Computed values

r2SCAN+U gives the BaMn2O(PO4)2 (10-1) surface (C2) (outermost layer O, subsurface O and O) a surface energy γ of 0.47 J/m².
r²SCAN gives the SrCu4As2 (0001) surface (R-3m) (outermost layer Cu, subsurface Cu and As) a surface energy γ of 0.89 J/m².
r2SCAN+U gives the tetragonal Sr2NiMoO6 (100) surface (outermost layer O, subsurface O) a surface energy γ of 1.12 J/m².
r²SCAN predicts that the TmOsB4 (100) surface (Pbam) (outermost layer B, subsurface B) has a surface energy γ of 3.25 J/m².
r²SCAN gives the Zr6CuTe2 (10-10) surface (P-62m) (outermost layer Zr, subsurface Te) a surface energy γ of 1.37 J/m².
r²SCAN gives the KDy(CO3)2 (110) surface (C2/c) (outermost layer O, subsurface K) a surface energy γ of 0.55 J/m².
r²SCAN predicts that the 211 MAX phase Ta2AlC (10-10) surface (outermost layer a half-occupied layer of C, subsurface Ta2Al) has a surface energy γ of 2.87 J/m².
r²SCAN predicts that the (001) surface of Sr2GeO4 (Fddd) (ending in 2 O over Sr2Ge) has a surface energy γ of 0.76 J/m².
r²SCAN predicts that the double perovskite Sr2YSbO6 (10-1) surface (outermost layer O, subsurface O and O) has a surface energy γ of 1.37 J/m².
r²SCAN predicts that the Sr2Bi2O2Se3 (001) surface (C2/m) (outermost layer a half-occupied layer of Se, subsurface Bi) has a surface energy γ of 0.41 J/m².
r²SCAN predicts that the HfTi2N2 (011) surface (Immm) (outermost layer Ti, subsurface N) has a surface energy γ of 2.32 J/m².
r²SCAN predicts that the antiperovskite Co3InN (111) surface (outermost layer a half-occupied layer of N, subsurface Co3In) has a surface energy γ of 1.47 J/m².
r2SCAN+U predicts that the Sr3NiScO6 (001) surface (C2/c) (outermost layer a half-occupied layer of Ni, subsurface O) has a surface energy γ of 1.42 J/m².
r²SCAN gives the (10-10) surface of La3CuSiS7 (P63) (ending in S over S and La) a surface energy γ of 0.66 J/m².
r²SCAN predicts that the Cu2V2O7 (010) surface (Fdd2) (outermost layer O, subsurface CuO) has a surface energy γ of 0.52 J/m².
r2SCAN+rVV10 predicts that the (010) surface of ScSe5 (Cmcm) (ending in 2 Se over ScSe) has a surface energy γ of 0.15 J/m².
r²SCAN predicts that the K4P2S6·4H2O (001) surface (P21/c) (outermost layer 2 H, subsurface SO and S) has a surface energy γ of 0.27 J/m².
r²SCAN gives the (111) surface of BeP2 (P41212) (ending in half a plane of Be over BeP) a surface energy γ of 1.10 J/m².
r²SCAN predicts that the MgIn8 (100) surface (I4/mmm) (outermost layer 3 In, subsurface MgIn2) has a surface energy γ of 0.42 J/m².
r²SCAN gives the Fe3Co4Ge2 (01-13) surface (P-3m1) (outermost layer Fe3Co4Ge2, subsurface Fe3Co4Ge2) a surface energy γ of 1.97 J/m².
r²SCAN gives the ZrNb2C2 (011) surface (Immm) (outermost layer Nb, subsurface C) a surface energy γ of 2.54 J/m².
r²SCAN predicts that the SrRh2Ga2 (010) surface (Fddd) (outermost layer Ga, subsurface SrRh2) has a surface energy γ of 1.46 J/m².
r²SCAN predicts that the Sm9Ga4 (100) surface (I4/m) (outermost layer a half-occupied layer of Sm, subsurface Sm and SmGa) has a surface energy γ of 1.06 J/m².
r2SCAN+U predicts that the ZrVO4 (112) surface (I41/a) (outermost layer O, subsurface 2 O) has a surface energy γ of 1.08 J/m².
r2SCAN+rVV10 predicts that the CuInGa4Se8 (103) surface (P-42m) (outermost layer a half-occupied layer of CuIn, subsurface 2 Se) has a surface energy γ of 0.67 J/m².
r²SCAN predicts that the (100) face of Sr-åkermanite (Sr2MgSi2O7) (P-421m) (outermost layer O, subsurface Sr) has a surface energy γ of 1.46 J/m².
r²SCAN gives the (101) surface of ZrCr2 (I41/amd) (ending in half a plane of Cr over Zr) a surface energy γ of 2.21 J/m².
r2SCAN+U+rVV10 predicts that the In2CrTiF8 (1-11) surface (P-1) (outermost layer a half-occupied layer of In2F2, subsurface F, F, F, CrTi, F, F, F and In2F2) has a surface energy γ of 0.53 J/m².
r²SCAN gives the CaN2 (001) surface (I4/mmm) (outermost layer N, subsurface Ca) a surface energy γ of 0.67 J/m².
r²SCAN predicts that the Y3Pd5 (111) surface (Cmcm) (outermost layer Y, subsurface Y and 2 Pd) has a surface energy γ of 1.31 J/m².
r²SCAN gives the LaAlO3 (001) surface (Imma) (outermost layer a half-occupied layer of O, subsurface O) a surface energy γ of 1.68 J/m².
r²SCAN gives the Ir3Sn7 (110) surface (Im-3m) (outermost layer a half-occupied layer of Sn, subsurface Ir) a surface energy γ of 0.89 J/m².